Task: estimate the HSE result for the (10-1) surface of Mg3ZnO4 (Cm) (ending in MgZnO2 over Mg2O2, from the bulk band edges).
Answer: CBM depth below vacuum 2.67 eV

Task: estimate the r²SCAN result for the (110) surface of Co4Ga (I4/m) (ending in half a plane of Ga over Co).
Answer: direction-averaged surface stress (tensile positive) 2.4 N/m

Task: estimate the DD-RSH-CAM result for Ta on W's site in Li4WO5 (P-1).
Answer: (0/-) CTL above the VBM 2.29 eV and (0/-) CTL below the CBM 4.35 eV

Q: What does HSE give for substitutional Mn on the In site in monoclinic Bi3In5S12 (No. 12) (Wyckoff site 4i, x = 0.4, y = 0, z = 0.01)?
A: The (5+/4+) CTL above the VBM is 0.47 eV, the (5+/4+) CTL below the CBM is 1.62 eV, the (4+/3+) CTL above the VBM is 0.55 eV and the (4+/3+) CTL below the CBM is 1.53 eV.